Computed values

| Compound | System | Theory | Remark | Segregation energy at the most stable site, relative to the most stable site in bulk Rh (negative = bound) [eV] |
|---|---|---|---|---|
| N at the Σ5(001) twist GB in fcc Rh | solute coverage 1.38 atoms/nm² | RPBE | the same calculation in r2SCAN missed its lab check | -0.71 |